Computed values

When a surface Al atom (bonded to 9 Al, and to Mo of the adsorbate; 0.3 Å below the adsorbate-free surface's top heavy atom) beside the adsorbed product of the step MoF6 → MoF5* + F* on bare Al(111) (coverage 0.91 per nm²) is calculated with r2SCAN+rVV10 (remark: the product may have lower forms), the shortest bond length Al-Al is 2.63 Å, the longest bond length Al-Al is 2.96 Å and the bond length Al-Mo (to the adsorbate) is 2.68 Å.